r2SCAN predicts that Hf1 N3 Th1 (space group Pbam) (element: N) has a Vzz(N) of 9.44 10²¹ V/m², an EFG asymmetry parameter η at N of 0.50, a magnitude of e²qQ/h for ¹⁴N of 4.664 MHz and a highest nuclear quadrupole resonance frequency of nitrogen-14 of 4.077 MHz.